HSE06 gives extra O atom at an interstitial site near the amorphous HfO2/amorphous In3GaZn2O8 interface (interface 2, 0.5 Å into a-In3GaZn2O8, bonds to 1 Hf + 1 O + 2 Zn (q = 0) and to 2 Hf + 1 Zn (q = -2)) (remark: one site in one model; the glass itself may hold the carrier; includes a wider rearrangement of the stack; the defect moves or rebonds away from this site; this method missed its lab check; includes rebonding) a mass-weighted atomic displacement on charge capture or emission, ΔQ (0/-2) of 24.1 amu^½ Å.
r2SCAN predicts that Ir on the Ge site (IrGe) in tetragonal GeO2 (total magnetic moment 2 μB for q = +1 and 1 μB for q = 0) has a mass-weighted structural difference ΔQ = (Σ m_i ΔR_i²)^½ between charge states +1 and 0 of 0.81 amu^½ Å and a maximum atomic displacement between charge states +1 and 0 of 0.04 Å.
HSE06 gives interstitial Rh (Rh_i) in cubic GaAs (total magnetic moment 2 μB for q = +1 and 1 μB for q = 0) a mass-weighted structural difference ΔQ = (Σ m_i ΔR_i²)^½ between charge states +1 and 0 of 3.94 amu^½ Å and a maximum atomic displacement between charge states +1 and 0 of 0.21 Å.
HISS predicts that Se on the O site (SeO) in β-Ga2O3 (O site, CN = 3 (Ga), d_avg = 1.91 Å, M = 1 μB (q = +3), 0 μB (q = +2)) (remark: one charge is never the lowest (negative U)) has a mass-weighted structural difference ΔQ = (Σ m_i ΔR_i²)^½ between charge states +3 and +2 of 3.36 amu^½ Å and a maximum atomic displacement between charge states +3 and +2 of 0.20 Å.